tetragonal tungsten tetrachloride oxide (I4, No. 79); PET-OMATPES (a learned potential that was trained on r²SCAN), at its own relaxed structure and not DFT's; formation energy per atom -1.36 eV atom⁻¹; vs measured: formation enthalpy -671.1 kJ/mol, or -1.159 eV/atom (298.15 K)